DFT results

1. CrVO4-type InPO₄: r²SCAN (remark: without LO-TO splitting) highest Γ-point phonon frequency 1153 cm^-1
2. Hg3ZnSe4 (R3m), +1% biaxial strain in the (11-20) plane: Stillinger-Weber (force field) (remark: without LO-TO splitting) highest Γ-point phonon frequency 308 cm^-1
3. MgZrCuAg (F-43m): HSE (remark: without LO-TO splitting) highest Γ-point phonon frequency 249 cm^-1
4. orthorhombic Al₄P₃Sb (#38): GFN1-xTB (tight binding) (remark: without LO-TO splitting) highest Γ-point phonon frequency 416 cm^-1
5. tetragonal Cd₅STe₄ (#82), under +2.25% shear between [001] and [110]: r²SCAN (remark: without LO-TO splitting) highest Γ-point phonon frequency 252 cm^-1
6. cubic PbTiF₆ (#225), under uniaxial strain of -3% in the [001] direction: r²SCAN (remark: without LO-TO splitting) highest Γ-point phonon frequency 656 cm^-1
7. Cu2InGaO4 (C2/m): PET-OMAD-S (machine-learned potential) (remark: without LO-TO splitting) highest Γ-point phonon frequency 672 cm^-1
8. Mg4AuAl (I422): HSE (remark: without LO-TO splitting) highest Γ-point phonon frequency 332 cm^-1
9. trigonal B₃P₂N (#156): GGA-PBEsol (remark: without LO-TO splitting) highest Γ-point phonon frequency 1098 cm^-1
10. monoclinic RbKAuAs (#11), at the lattice parameters of RbKAgAs: GGA-PBEsol (remark: without LO-TO splitting) highest Γ-point phonon frequency 208 cm^-1
11. TiCu2Al (Fm-3m), +1.5% uniaxial strain along [110]: HSE (remark: without LO-TO splitting) highest Γ-point phonon frequency 301 cm^-1
12. hexagonal TiCu₂ (#191): MACE-MPA-0 (machine-learned potential) (remark: without LO-TO splitting) highest Γ-point phonon frequency 231 cm^-1
13. solid hydrogen peroxide (HO), at a pressure of 4 GPa: vdW-DF-cx (remark: without LO-TO splitting) highest Γ-point phonon frequency 2721 cm^-1
14. hexagonal Sc₂TiZn₆ (#191): GGA-PBEsol (remark: without LO-TO splitting) highest Γ-point phonon frequency 251 cm^-1
15. cubic LiCu₃ (#221): vdW-DF2 (remark: without LO-TO splitting) highest Γ-point phonon frequency 344 cm^-1
16. rhombohedral MgZn₃SeTe₃ (#160): PET-MAD-S 1.6+D3(BJ) (machine-learned potential) (remark: without LO-TO splitting) highest Γ-point phonon frequency 292 cm^-1